Calculations on a single Cu adatom on Ru(0001) covered by one pseudomorphic W layer with transition-state theory on PBEsol with r²SCAN+rVV10's prefactor (remark: not checked against measurements; the added element's arrangement is assumed) yield a rate per path of hopping in the easiest direction (25 °C) of 3.9e+10 s⁻¹ and a rate per path of hopping in the easiest direction (100 °C) of 8.4e+10 s⁻¹.
With transition-state theory on RPBE with r²SCAN+rVV10's prefactor, we obtain for a single Ru adatom on two layers of pseudomorphic Pt on Ir(111) (remark: not checked against measurements; the added element's arrangement is assumed; only a scale, as the barrier is under 3 kT) a rate per path of hopping in the easiest direction (400 °C) of 1.3e+11 s⁻¹.
Calculations on one Cu adatom on Cu(100) with substitutional Ir at x = 0.25 in the first atomic layer with transition-state theory on PBEsol with r²SCAN+rVV10's prefactor (remark: not checked against measurements; the adatom is partly embedded, or the surface buckles under it; the added element's arrangement is assumed) yield a rate per path of hopping in the easiest direction (25 °C) of 24000 s⁻¹, a rate per path of hopping in the easiest direction (100 °C) of 1.1e+06 s⁻¹, a rate per path of hopping in the easiest direction (250 °C) of 8e+07 s⁻¹ and a rate per path of hopping in the easiest direction (400 °C) of 8.9e+08 s⁻¹.
With transition-state theory on r²SCAN+rVV10 with RPBE's prefactor, we obtain for an individual Au atom on the (111) surface of Ni (remark: this method missed its lab check on barriers; only a scale, as the barrier is under 3 kT) a rate per path of hopping in the easiest direction (250 °C) of 1.1e+11 s⁻¹ and a rate per path of hopping in the easiest direction (400 °C) of 1.8e+11 s⁻¹.
With transition-state theory on r²SCAN+rVV10, we obtain for one Mo adatom on Mo(110) with substitutional Ti at x = 0.25 in the first atomic layer (remark: not checked against measurements; the added element's arrangement is assumed) a rate per path of hopping in the easiest direction (25 °C) of 1.2e-07 s⁻¹, a rate per path of hopping in the easiest direction (100 °C) of 0.00094 s⁻¹, a rate per path of hopping in the easiest direction (250 °C) of 25 s⁻¹ and a rate per path of hopping in the easiest direction (400 °C) of 7000 s⁻¹.
Calculations on a single Ru adatom on Ta(110) with Pt in a quarter of its top layer with transition-state theory on r²SCAN+rVV10 (remark: not checked against measurements; the added element's arrangement is assumed) yield a rate per path of hopping in the easiest direction (25 °C) of 2.6e-07 s⁻¹, a rate per path of hopping in the easiest direction (100 °C) of 0.0017 s⁻¹, a rate per path of hopping in the easiest direction (250 °C) of 37 s⁻¹ and a rate per path of hopping in the easiest direction (400 °C) of 9600 s⁻¹.
Calculations on a lone Cu adatom on the Ta-alloyed W(110) surface, with Ta in 25% of top-layer sites with transition-state theory on RPBE with r²SCAN+rVV10's prefactor (remark: not checked against measurements; the added element's arrangement is assumed) yield a rate per path of hopping in the easiest direction (25 °C) of 270000 s⁻¹, a rate per path of hopping in the easiest direction (100 °C) of 6.3e+06 s⁻¹, a rate per path of hopping in the easiest direction (250 °C) of 2.3e+08 s⁻¹ and a rate per path of hopping in the easiest direction (400 °C) of 1.7e+09 s⁻¹.
With transition-state theory on r²SCAN+rVV10, we obtain for a single Ru adatom on Pt(100) (remark: this method missed its lab check on barriers) a rate per path of hopping in the easiest direction (25 °C) of 5.3e-10 s⁻¹, a rate per path of hopping in the easiest direction (100 °C) of 1.3e-05 s⁻¹, a rate per path of hopping in the easiest direction (250 °C) of 1.2 s⁻¹ and a rate per path of hopping in the easiest direction (400 °C) of 720 s⁻¹.